First-principles data

## YZnNiGe2 [I-4m2]
HSE06 hybrid DFT results
remark: without LO-TO splitting
ω_max(Γ): 271 1/cm

## PtAg3 [Pm-3m], +1% uniaxial strain along [111]
EAM (force field) results
volume per atom: 16 Å^3/atom

## orthorhombic AlInSbBi [No. 25], (010)-plane biaxial strain: -2.4%
r2SCAN meta-GGA results
volume per atom: 33 Å^3/atom

## rhombohedral Cd3HgS4 [No. 160]
PET-OMat-S (machine-learned potential) results
remark: without LO-TO splitting
ω_max(Γ): 280 1/cm

## rhombohedral LiAgTa2Se6 [No. 146]
mTASK results
calculated E_gap: 1.1 eV

## hexagonal Co3Si [No. 194]
HSE06 hybrid DFT results
lowest optical phonon frequency at Γ (imaginary shown as negative): -27.22 1/cm

## trigonal InGaBi2 [No. 156]
HSE06 hybrid DFT results
volume per atom: 35 Å^3/atom

## monoclinic MgCdZn2Se2S2 [No. 5]
MACE-MPA-0+D3(BJ) (machine-learned potential) results
shear sound speed (polycrystalline): 2.191 km/s
Debye temperature from elastic constants: 257.0 K

## monoclinic LuWO4 [No. 13], P = 15 GPa
BEEF-vdW results
volume per atom: 11 Å^3/atom

## monoclinic AlAgCu2 [No. 10], in the NiAgCu2 lattice
WC results
average DOS within approximately ±0.2 eV of the Fermi level: 0.289 states/eV per atom
mean Fermi speed: 8.971 10⁵ m/s

## orthorhombic Ni2AuCu [No. 65]
DFT-LDA results
remark: doubtful
mean Fermi speed: 2.362 10⁵ m/s

## Ga5PAs3Sb [Imm2]
DFT-LDA results
volume per atom: 23 Å^3/atom

## hexagonal TiNiP [No. 194]
DFT-LDA results
volume per atom: 13 Å^3/atom

## CdZn3S2Se2 [P3m1]
DFT (PBEsol) results
lowest optical phonon frequency at Γ (imaginary shown as negative): 37.11 1/cm

## monoclinic InGaAlSb3 [No. 8]
DFT (PBEsol) results
GH: 26.01 GPa
isotropic Young's modulus in the Voigt–Reuss–Hill (VRH) scheme: 66.22 GPa
highest Γ-point phonon frequency of the simulation cell: 311.9 1/cm
enthalpy of mixing ΔH_mix from the Cm end members Ga2AlSb3 and In2AlSb3: 4.107 meV atom⁻¹
polycrystalline Poisson's ratio ν (Hill average): 0.273
Vickers hardness predicted by an empirical model: 3.927 GPa

## orthorhombic RhPt2 [No. 71]
HSE06 hybrid DFT results
lowest optical phonon frequency at Γ (imaginary shown as negative): 110.8 1/cm

## In8As7Sb [P-4m2]
DFT (PBEsol) results
GH: 24.90 GPa
isotropic Young's modulus in the Voigt–Reuss–Hill (VRH) scheme: 64.69 GPa
C11: 91.71 GPa
C12: 26.67 GPa
C13: 42.82 GPa
C33: 75.01 GPa

## tetragonal Cu2GaAl3 [No. 115]
GAM results
average DOS within approximately ±0.2 eV of the Fermi level: 0.284 states/eV per atom

## triclinic Sc4Te7Se [No. 1]
PET-OMat-S (machine-learned potential) results
shear sound speed (polycrystalline): 1.888 km/s
Debye temperature from elastic constants: 199.7 K

## cubic YbNi4Cd [No. 216], (111)-plane biaxial strain: -3%
r²SCAN+SOC results
average DOS within approximately ±0.2 eV of the Fermi level: 2.745 states/eV per atom
ΔE vs. the undeformed cell: 23.07 meV atom⁻¹
mean in-plane normal stress in the tension-positive convention: -9.418 GPa

## trigonal YScCu2Ge2 [No. 156]
DFT (PBEsol) results
calculated E_gap: 0.0 eV

## rhombohedral V3Mo3Sb2 [No. 155]
TM results
average DOS within approximately ±0.2 eV of the Fermi level: 0.634 states/eV per atom

## monoclinic LiAg2In3O6 [No. 12]
AM05 results
remark: doubtful: it includes the strain energy of another functional's geometry
ΔHf: -1.3 eV atom⁻¹

## Ba2Ag2S2Se [C2/m], +3% biaxial strain in the (001) plane
DSH results
calculated E_gap: 2.5 eV